Compound & Case & Theory & Remark & Result \\
\hline
the gas-phase reaction TiCl3(OEt) → TiCl3(OH) + C2H4 & - & CCSD(T)//PBE0-D3(BJ) & not checked against measurements & ΔH_rxn at 298 K 82.7 kJ mol⁻¹ \\
non-crystalline Si4O5N2 & one Xe atom & PBE0-D3(BJ) on r2SCAN+rVV10 geometries & not checked against measurements; a learned potential made the glass & energy of solution at the energetically preferred site (w.r.t. the free gas, negative means bound, median of 5 model cells) 0.24 eV \\
SiClF3* dissociation to SiF3* + Cl* on the CoSi(100) surface exposing both Co and Si & - & optB88-vdW//rev-vdW-DF2 & not checked against measurements & ΔE of reaction with adsorbates at infinite separation -1.00 eV \\
3-hexyne adsorbed on bare Cu2O(111) & adsorbed as the whole molecule, 0.81 per square nanometre & HSE06-D3//r2SCAN+rVV10 & the surface is metastable, as it has a lower form; a bond of the surface opens & adsorption energy (negative if bound) -2.01 eV \\